| crystal | space group | system | functional | remark | result |
|---|---|---|---|---|---|
| TiPt$_{2}$S$_{2}$Se$_{4}$ | P3m1 | - | PET-OMat-S (machine-learned potential) | doubtful: it includes the strain energy of another functional's geometry | enthalpy of formation -0.63 eV per atom |
| Cd$_{3}$STe$_{2}$ | P1 | - | GGA-PBEsol | doubtful: the result may have an error that comes from the set-up or the analysis | first-shell ⟨d⟩ at the Cd site 2.724 Å |
| Hg$_{7}$Cu intermetallic | I4/mmm | - | vdW-DF3-opt2 | - | mean density of states in a window of roughly ±0.2 eV centred on E$_{F}$ 0.302 states/eV per atom |
| CoSc$_{2}$O (cobalt scandium oxide) | R$\bar{3}$m | -3% [0001] uniaxial strain | HSEsol | - | theoretical band gap 0.00 eV |
| Ta$_{4}$Nb$_{5}$ intermetallic | P$\bar{3}$m1 | - | r2SCAN+SOC | - | enthalpy of formation 0.00 eV per atom |
| Nb$_{2}$Pd intermetallic | P4/nmm | - | r2SCAN+rVV10 | - | enthalpy of formation -0.24 eV per atom |
| IrAg intermetallic | Pm$\bar{3}$m | - | r²SCAN | - | enthalpy of formation 0.85 eV per atom |
| Cu$_{2}$ZnSnSe$_{3}$Te | Cm | - | r²SCAN | - | mean density of states in a window of roughly ±0.2 eV centred on E$_{F}$ 0.049 states/eV per atom |